Simulation summary

When Ni (Fm-3m) is calculated with PBEsol, the average nearest-neighbour interatomic distance is 2.451 Å, the a is 3.466 Å and the average of the 12 shortest interatomic distances from the Ni site is 2.451 Å. Experimentally, Ni (Fm-3m) has a = 3.52 Å (fcc, 298 K).
We ran PBEsol on ordered Ba0.5Sr0.5HfO3 (Amm2) (with the lattice vectors of BaSrRu2O6) and found that its average nearest-neighbour interatomic distance is 2.125 Å and its average of the 6 shortest interatomic distances from the Hf site is 2.060 Å.
We ran r2SCAN on metacinnabar (HgS) (remark: doubtful) and found that its average nearest-neighbour interatomic distance is 2.577 Å.
We ran PBE on Cu3Co (Fm-3m) (on the lattice of Cu3Al) and found that its average nearest-neighbour interatomic distance is 2.537 Å and its average of the 8 shortest interatomic distances from the Co site is 2.537 Å.
When FeGeSi (Fmmm) (+3% biaxial strain in the (001) plane, other dimensions held) is calculated with PBEsol, the average nearest-neighbour interatomic distance is 2.491 Å, the distance from germanium to the closest atom in its first coordination shell is 2.491 Å and the maximum first-shell bond length around germanium is 3.106 Å.
When Cs2AgBiBr6 (P4/mmm) (ε = +4.5% along [100], all other strain components zero) is calculated with PBEsol, the average nearest-neighbour interatomic distance is 3.002 Å, the distance from silver to the closest atom in its first coordination shell is 2.811 Å and the maximum first-shell bond length around silver is 2.937 Å.
We ran PBEsol on Ba2CaWS6 (I4/m) ((100) biaxial strain, ε∥ = +3%, ε⊥ = 0) and found that its average nearest-neighbour interatomic distance is 2.587 Å, its distance from barium to the closest atom in its first coordination shell is 3.199 Å and its maximum first-shell bond length around barium is 3.553 Å.
We ran PBEsol on Zr3Cu4Ge2 (P-62m) (ε = +2% along [1-100], all other strain components zero) and found that its average nearest-neighbour interatomic distance is 2.534 Å, its distance from germanium to the closest atom in its first coordination shell is 2.484 Å and its maximum first-shell bond length around germanium is 2.790 Å.
We ran PBE on BaZnOSe (Pm) ((001) biaxial strain, ε∥ = +3%, ε⊥ = 0) and found that its average nearest-neighbour interatomic distance is 2.281 Å, its distance from zinc to the closest atom in its first coordination shell is 1.890 Å and its maximum first-shell bond length around zinc is 2.019 Å.
We ran PBEsol on L10-ordered PtFe ((110) biaxial strain, ε∥ = -4.5%, ε⊥ = 0) (remark: not the ground state) and found that its average nearest-neighbour interatomic distance is 2.523 Å, its distance from iron to the closest atom in its first coordination shell is 2.523 Å and its maximum first-shell bond length around iron is 2.640 Å.
When AgIn (C2/m) ((001) biaxial strain, ε∥ = -3.6%, ε⊥ = 0) is calculated with r2SCAN, the average nearest-neighbour interatomic distance is 2.828 Å, the distance from silver to the closest atom in its first coordination shell is 2.828 Å and the maximum first-shell bond length around silver is 3.436 Å.
When TaMo3S8 (Imm2) ((010) biaxial strain, ε∥ = -2.25%, ε⊥ = 0) is calculated with r²SCAN+D3(BJ), the average nearest-neighbour interatomic distance is 2.396 Å, the distance from tantalum to the closest atom in its first coordination shell is 2.416 Å and the maximum first-shell bond length around tantalum is 2.425 Å.